compound	system	method	remark	adsorption energy before reaction (negative if bound) [eV]	reaction energy (from the separated reactants to the separated products) [eV]	reaction energy (from the separated reactants to the separated products, at the best site found) [eV]	reaction energy (from the separated reactants to the adsorbed products, before desorption) [eV]	desorption energy of the gaseous product [eV]
alpha-cristobalite SiO2 (101) surface, single silanol coverage 4.9 /nm²	reaction O-Co(iPr-amd)* + NH3 → O-Co(NH2)* + HiPr-amd (co-reactant's ligand exchange; following O-H* + Co(iPr-amd)2 → O-Co(iPr-amd)* + HiPr-amd; the grafted Co is bonded to one O and one OH of the surface; iPr-amd = N,N'-diisopropylacetamidinato), surface supercell of 1.63 nm²	r2SCAN+rVV10	not checked against measurements; the reference surface isn't in its lowest form; the reference surface relaxed to a lower form	-1.02	1.11	0.82	-0.56	1.67